Simulation summary

Ba4Y4SbAs3 (Amm2, No. 38); r2SCAN; average nearest-neighbor distance around Sb (CN = 4) 3.225 Å
(110) La6CN2 surface (P-1, No. 2), t_film = 6.2 Å; HISS; density of states within about 0.2 eV of the Fermi energy 0.800 states/eV per atom
Na2AgBi3ZrS8 (C2/m, No. 12); r2SCAN+rVV10; electron effective mass m* 0.25 mₑ
Ca2PdZn4Si3 (P-4m2, No. 115), Cd at the Ca position (CdCa), 1 of 8 replaced; r2SCAN; unit-cell edge length a 4.050 Å; lattice parameter c 10.79 Å; average bond length at the dopant site (16 nearest neighbors) 3.269 Å; atomic volume change ΔΩ/Ω0 -0.136 %
(001) Mg2Pd2Ga3 surface (C2/m, No. 12), t_film = 18.6 Å; PBEsol; workfunction 4.17 eV
Mg2CdZn5O8 (P3m1, No. 156), neutral Cd-on-Zn antisite (CdZn) (site 3 of 5), supercell of 64 atoms; HSE06; calculated widest gap in the density of states around EF 1.575 eV; calculated E_LUMO − E_HOMO 1.575 eV
(001) CoSeS surface (P213, No. 198), t_film = 5.6 Å; PBEsol+SOC; conduction band minimum below the vacuum level 4.61 eV
MgCu2Zn3O6 (P31m); PBEsol; net magnetic moment μ 0.16 Bohr magnetons per atom